Computed values

formula, symmetry, theory, result
cubic trisodium phosphate (Na3PO4), P-43n, r2SCAN, "electronic permittivity 2.26; lowest optical vibration at Γ -70 cm⁻¹; highest vibration at Γ, with the longitudinal shift 1080 cm⁻¹"
rhombohedral scandium titanium hydride ScTiH6, R-3m, r2SCAN, largest atomic moment 0.69 μB; magnetisation 0.27 T; size of the spin polarisation at Fermi level 71 %; lead of parallel spins over the best other order 46 meV per magnetic atom